Calculated properties

Formula, Case, Theory, Remark, Result
reaction SiH3N(CH3)2* → N(CH3)2* + SiH3* on Ru/Si-terminated CsCl-type RuSi(110) precovered with 7.2 Cl per nm², slab cell with a surface area of 0.97 nm², optB88-vdW//rev-vdW-DF2, "the same calculation in rev-vdW-DF2 missed its lab check on clean surfaces' barriers; the surface itself rearranges; the layer rearranges into a higher form than its reference, and a lower one may exist; the barrier may be too high, as the path starts above the reactants' lowest state; only an estimate, as no saddle converged", "intrinsic activation energy of the surface step, from the adsorbed reactant 2.97 eV"
bare (001) surface of C54-TiSi₂, "O atom (in C3CoO3; bonded to C, and to Ti of the surface; O-C 1.23 Å, O-surface Ti 2.11 Å) of reacted Co(CO)3(NO) (split into C3CoO3 (on Si and Ti), N (on Si and Ti) and O (on Si and Ti)), adsorption density 0.64 nm⁻²", RPBE ΔSCF on r2SCAN+rVV10 geometries, "not checked against measurements; the thin slab distorts; the surface is metastable, as it has a lower form; other products may be lower", ΔBE(O 1s) vs. O bonded to C in Co(CO)₃(NO)(g) (adsorbate-free surface work function Φ added) -4.33 eV
amorphous HfO₂ with a surface fluorine density of 6.7 nm⁻², "surface Hf atom (bonded to 3 O and 3 F, and to O of the adsorbate; 2.7 Å below the adsorbate-free surface's top heavy atom) beside intact adsorbed CO2, adsorption density 0.84 nm⁻²", r2SCAN ΔSCF on r2SCAN+rVV10 geometries, "its lab check passed, but had no case like this; one small patch, and a learned potential made the glass; the surface is metastable, as it has a lower form; a bond of the surface opens; less sure for a transition metal in a compound", "Hf 4f7/2 relative binding energy (substrate line set to zero) 0.86 eV; Hf 4f7/2 core-level shift excluding final-state screening, relative to the same line of the substrate 0.64 eV; final-state term of ΔEB(Hf 4f7/2) relative to the substrate peak 0.22 eV"
"Ir(111)-(2×2)-O (θ = 1/4, fcc sites)", "surface Ir atom (bonded to 9 Ir, and to O of the adsorbate; 1.2 Å below the adsorbate-free surface's top heavy atom; one of 3 alike) beside intact adsorbed Ti(OMe)4, adsorption density 0.98 nm⁻²", RPBE ΔSCF on r2SCAN+rVV10 geometries, "its lab check passed, but had no case like this; a bond of the surface opens", "binding energy of the Ir 4f7/2 photoemission line (zero at the Fermi level, calibrated using one measured line) 60.76 eV; Ir 4f7/2 relative binding energy (substrate line set to zero) -0.05 eV"
Ruddlesden-Popper Sr5Ti4O13 with 2 Sn for Ti in 2 formula units, "lowest arrangement found, stress-free, space group Cc, the ideal Ruddlesden-Popper cell's axes a ≤ b, single domain at 0 K and fixed strain", DFT-PBEsol, "the same calculation in r2SCAN+rVV10 missed its lab check; functionals disagree over twofold along one direction; functionals disagree on whether it's polar; the cell is polar, so this may be a frozen ferroelectric's response", isotropic average of the static dielectric tensor 104; zero-frequency relative permittivity along a 142; b-axis static k value 142; total (ionic + electronic) dielectric constant in the c direction 28.3
the reaction MoI4* → MoI3* + I* on Si-terminated Mo3Si(110) precovered with 3.7 N(CH3)2 per nm², 1.35 nm² cell, rev-vdW-DF2, "this method missed its lab check on clean surfaces' barriers; the barrier may be too high, as the path starts above the reactants' lowest state; the layer rearranges into a higher form than its reference, and a lower one may exist; the search may have missed a lower arrangement of the layer", "TS energy shift, covered minus clean surface, gas-referenced 3.16 eV"
H-decorated V_O near the interface between amorphous Al₂O₃ and monolayer WSe₂, "d_int = 1.7 Å (in a-Al₂O₃, from interface #1)", HSE06+D3(BJ), one site in one model; not checked against measurements, "energy released on binding a free H atom, with the defect in charge state +1 both before and after 3.74 eV; energy to remove the bound H as a free atom, with EF at mid-gap in monolayer WSe₂ 2.78 eV; passivation energy relative to a free H atom (positive for binding), EF at the conduction-band edge of monolayer WSe₂ 1.91 eV"
the Pd3Si-terminated Fe2P-type Pd2Si(0001) / 7 atomic planes of Ta-terminated rock-salt TaN(111) / Pd3Si-terminated Fe2P-type Pd2Si(0001) junction, "listed from the bottom up, matched at 1:4:1 surface cells, strained by up to 2.7%, each crystal's close-packed rows turned from the last one's by 9° then 9°, the two leads aligned", DFT-r2SCAN, an idealized interface; a layer is distorted or partly rebuilt; a lower structure may exist, bottom Pd₂Si net charge per area (Bader partitioning) -6.1 e/nm²; net Bader charge per unit area of the TaN 12.2 e/nm²; upper-Pd₂Si net Bader charge per unit area -6.1 e/nm²